When an O atom (bonded to 4 In; 2.74 Å from the defect) at an O vacancy holding one H (charge -1; as H on metal; the missing O was bonded to 3 In and 1 Ga; nearest metals In at 1.6 Å, In at 1.7 Å, In at 2.5 Å, In at 3.3 Å and In at 3.4 Å) in a-In–Ga–Zn–O with cation ratio In:Ga:Zn = 4:1:1 is calculated with r2SCAN meta-GGA (remark: such values missed their lab check; a learned potential made the glass; it may ionize in a larger cell; metals trap two of the electrons, and in HSE06 such forms are almost never as stable as charge +1), the NQCC C_Q for ¹⁷O is -2.94 MHz and the EFG asymmetry parameter η is 0.68.

We ran r²SCAN-D4//ωB97X-D3(BJ) on the gas-phase dissociation FeCpH(CO)2 → FeH(CO)2 + Cp (remark: not checked against measurements; the double hybrid and the other functionals disagree; a ground state's spin is unsure) and found that its bond dissociation energy (BDE) at 0 K is 4.62 eV.

When a vacancy of Y in cubic Y2O3 (Ia-3) (charge +2, spin 3/2, on the Y site with 6 O at a mean 2.28 Å, about C2 symmetry, nucleus: Y with 6 O at 2.23 to 2.32 Å, 2.28 Å from the atom with the most spin, mean of 2 alike) is calculated with PBEsol on HSE06 geometries (remark: the state is in doubt; the ground state is unsure), the net spin within the atom's Voronoi cell is -0.004 electrons.

We ran a collision-limit estimate on r²SCAN-D4//PBE0-D3(BJ) on the gas-phase reaction Co(MeCp)2 → Co(MeCp) + MeCp (remark: not checked against measurements; a ground state's spin is unsure) and found that its log10 of the upper-bound first-order rate constant (s⁻¹) in the high-pressure limit at 200 °C is -22.1, its log10 of the upper-bound first-order rate constant (s⁻¹) in the high-pressure limit at 300 °C is -14.7 and its log10 of the upper-bound first-order rate constant (s⁻¹) in the high-pressure limit at 400 °C is -9.4.

We ran DD-PBE0 on r²SCAN geometries on an extra Mo atom in silicon-rich hydrogenated amorphous silicon nitride (SiN:H) with 13% H (mean over cells' lowest sites) (remark: not checked against measurements; the glass is a bond-switching model) and found that its transition level ε(+2/+1) measured from the VBM is 0.89 eV and its transition level ε(+1/0) measured from the VBM is 1.62 eV.

We ran r²SCAN ΔSCF on r²SCAN+rVV10 geometries on a C atom (in C2H5; bonded to 2 H and C, and to Si of the surface) of reacted GaEt3 (split into C4H10Ga (on Si and Ti) and C2H5 (on Si and Ti)) on pristine C54 TiSi₂(001) (surface coverage 0.64 nm⁻²) (remark: its lab check passed, but had no case like this; the thin slab distorts; the surface is metastable, as it has a lower form; other products may be lower) and found that its Fermi-referenced C 1s XPS binding energy calibrated to a single measured peak is 284.25 eV.

As measured, BaZrO3 (cubic perovskite, Pm-3m) has a band gap of 5.3 eV. When tetragonal BaZrO₃ (I4/mcm) is calculated with DFT-LDA (remark: this method missed its lab check), the calculated band-gap energy is 3.28 eV.

We ran transition-state theory on r²SCAN+rVV10 on butanethiol adsorbed on dried amorphous SiO₂ surface exposing strained Si sites (free OH density 1.4 nm⁻²) (supercell area 1.45 nm², p_gas = 10 Pa) (remark: not checked against measurements; one patch of a glass that a learned potential made; the slab has a lower form) and found that its log10 of the equilibrium fractional coverage by the intact molecule at 250 °C, ignoring reactions is -3.4.

When an Al-vacancy complex in diamond cubic Si (charge 0, spin 1/2, about C2h symmetry, nucleus: Al with 6 Si at 2.75 to 2.80 Å, part of the defect, 2.75 Å from the atom with the most spin) is calculated with DD-PBE0 on HSE06 geometries (remark: sensitive to the k-mesh), the ²⁷Al CQ is 1.98 MHz and the net spin within the atom's Voronoi cell is 0.020 electrons.

We ran B3LYP-D4/C-PCM on the second transition state in the aqueous cleavage of the Si-N bond of Si(NH2)3-NH2 (a cluster model of silicon nitride) by H3PO4 with H3O⁺ (3 further explicit waters, etchant at 1 mol/L, its parts already together, associative path; at this point: 4 H transfers) and found that its Si(central)–N(leaving) bond length is 1.795 angstrom and its imaginary frequency magnitude is 978 cm-1.

When wurtzite GaN co-doped with Zn (8.33% of cation sites) and Zr (8.33% of cation sites) ((0001) film, 0% biaxial strain, one Ga₄₀Zn₄Zr₄N₄₈ SQS, single-domain) is calculated with DFT (PBEsol) (remark: the same calculation in r2SCAN+rVV10 missed its lab check), the d33,f (clamped film, out-of-plane) is 3.76 pm/V.

When the reaction TiI4* + SiI3* → TiI3* + SiI4* on Si-terminated TiSi(210) (axes b < c < a) is calculated with r²SCAN+rVV10//rev-vdW-DF2 (remark: the same calculation in rev-vdW-DF2 missed its lab check; an adsorbate has partly split; close to its periodic image, so may depend on the cell's size; a lower path, on which other bonds change too, may exist; a much lower path may exist), the energy barrier measured from the isolated adsorbed reactants is 2.35 eV.